Simulation summary

Crystal	Symmetry	System	Theory	Result
zincblende GaP	F-43m	Cd_Ga–Si_Ga complex, q = 0	DFT-r2SCAN	Bader charge of P (one atom 4.2 Å from the defect's centre) -0.80 e; Bader charge of Ga (mean over 4 atoms 5.1 Å from the defect's centre) 0.80 e; Bader charge of Ga (one atom 5.8 Å from the defect's centre) 0.80 e
Ni2Si	Pnma	P migration by the interstitial mechanism, at rest P takes a site of Si and pushes that atom out, at the highest saddle for diffusion along [010], P next to 5 Ni and 2 Si, host Ni displaced off the lattice sites	DFT-r2SCAN	Bader charge of P -0.79 e; Bader volume of P 13.0 Å³